Computed values

Calculations on the (110) surface of CaAgGa₄ intermetallic [C2/m] (10.2 Å thick film) with HSE06 yield a vacuum work function of 4.0 eV.